Computed values

When hexagonal Ti3Co3SiGe2 [P-6, #174] is calculated with r2SCAN+rVV10, the computed electronic band gap is 0.0 eV. When a sheet of Ge3SSeTe [P3m1] (1 layer) is calculated with HSE03 (remark: doubtful), the electron affinity is 5.4 eV. We ran DFT (PBEsol) on Ni_Se⁰ in cubic NiSe2 [Pa-3, #205] (24-atom supercell, Ni-rich conditions) and found that its E_form is 1.1 eV. When rhombohedral In3Al2AsSb4 [R3m, #160] is calculated with DFT (PBEsol), the formation energy from the elements is -0.1 eV/atom. We ran r2SCAN+D3(BJ)-ATM on V_Ti⁰ in tetragonal BaTiO3 [P4mm, #99] (relative to the pure elements, supercell of 40 atoms) and found that its E_form is 15.8 eV. We ran rev-vdW-DF2 on CrNbSe4 [P2/m] and found that its average interlayer spacing is 6.148 angstrom. When V_N⁰ (next to 1 Al and 3 Ga) in orthorhombic AlGa2N3 [Imm2, #44] (relative to the pure elements, supercell of 30 atoms) is calculated with SevenNet-0+D3(BJ) (machine-learned potential), the E_form is 4.9 eV. We ran optB88-vdW on a (110) film of SrCd (about 11 Å thick) and found that its average DOS within approximately ±0.2 eV of the Fermi level is 0.916 states/eV per atom. When a neutral Sb vacancy (site 5 of 5) in In2Al3Sb5 [P1] (30-atom cell, from the pure elements) is calculated with DFT (PBEsol) (remark: doubtful: it includes the strain energy of another functional's geometry), the E_form is 3.2 eV. We ran DFT (PBE) on a (110)-oriented surface of tetragonal TaAs [I4_1md, #109] (film thickness 7.3 Å) and found that its work function is 4.3 eV. When the (10-10) surface of wurtzite InP [P63mc] (14.6 Å film) is calculated with HSE06@PBE, the electron affinity is 4.1 eV. Experiment gives InP (F-43m) an electron affinity of 4.4 eV (300 K). We ran PBE+D2 on V_C⁰ (next to 2 Nb and 4 Ti) in tetragonal TiNbCN [I-4m2, #119] (32-atom simulation cell) and found that its average DOS within approximately ±0.4 eV of the Fermi level is 0.405 states/eV per atom. When orthorhombic TiTaO4 [Cmmm, #65] is calculated with DFT (PBE), the largest local spin magnetic moment μ_spin is 0.389 Bohr magnetons. When monoclinic Hf2SnS2Se4 [Cm, #8] is calculated with PBE+D3(BJ) (remark: doubtful), the electron effective mass is 0.58 m₀. When a (11-20)-oriented surface of rhombohedral ZnSnTe3 [R3m, #160] (film thickness 8.4 Å) is calculated with DFT (PBE) (remark: doubtful: it includes the strain energy of another functional's geometry), the E_surf is 0.0 J m-2. We ran HSE06@PBE on a two-dimensional structure of ordered W0.5Mo0.5Se2 and found that its ionisation energy is 5.3 eV.